DFT results

W2MoSiC4 (#156), P3m1 order with 10% unlike pairs by LAK (remark: doubtful: it includes the strain energy of another functional's geometry) => configurational energy relative to the ordered P3m1 structure containing 20% unlike pairs -34.26 meV atom⁻¹
NbMo2SiC4 (#156), P3m1 order with 30% unlike pairs by HSE (remark: doubtful: it includes the strain energy of another functional's geometry) => configurational energy relative to the ordered P3m1 structure containing 20% unlike pairs 12.20 meV atom⁻¹